First-principles data

Compound  Space group  Method  Result
Mg₂PtRh₂Sc₅  P4/mbm, no. 127  DFT (r2SCAN)  resistivity times mean free path along worst axis 25.6 ×10⁻¹⁶ Ω m²
B₄PdY  I4/mmm, no. 139  DFT (r2SCAN)  resistivity times mean free path along worst axis 28.0 ×10⁻¹⁶ Ω m²
Pt₄Zn  I4/m, no. 87  DFT (r2SCAN)  resistivity times mean free path along worst axis 15.4 ×10⁻¹⁶ Ω m²
GeNi₄P₂Sr  P4/mmm, no. 123  DFT (r2SCAN)  resistivity times mean free path along worst axis 34.3 ×10⁻¹⁶ Ω m²
GeP₂S₃Sc₆  C2/m, no. 12  DFT (r2SCAN)  resistivity times mean free path along worst axis 20.8 ×10⁻¹⁶ Ω m²
F₄Mn₃O₂  C2, no. 5  r²SCAN+U  resistivity times mean free path along worst axis 223 ×10⁻¹⁶ Ω m²; spin polarisation of current 100 %
LaNi₄Pd  Cmmm, no. 65  DFT (r2SCAN)  resistivity times mean free path along worst axis 17.2 ×10⁻¹⁶ Ω m²; spin polarisation of current 11 %
Y2MgHf  P4/mmm  DFT (r2SCAN)  resistivity times mean free path along worst axis 72.2 ×10⁻¹⁶ Ω m²
GaLaNNi  P4/nmm, no. 129  DFT (r2SCAN)  resistivity times mean free path along worst axis 24.0 ×10⁻¹⁶ Ω m²
AuNiSe₄  P2/m, no. 10  DFT (r2SCAN)  resistivity times mean free path along worst axis 68.8 ×10⁻¹⁶ Ω m²; spin polarisation of current 95 %
MgZrInGa  Pmmm  DFT (r2SCAN)  resistivity times mean free path along worst axis 17.8 ×10⁻¹⁶ Ω m²
F₁₂MgRb₂Zn₃  R-3m, no. 166  DFT (r2SCAN)  resistivity times mean free path along worst axis 117 ×10⁻¹⁶ Ω m²; spin polarisation of current -100 %